DFT results

Calculations on the Al-W pair (Al on Cu's site and W on Cu's site) in Cu (Fm-3m) (108-site supercell) with DFT-r2SCAN yield a Al-W distance (in the most stable configuration found) of 2.66 Å.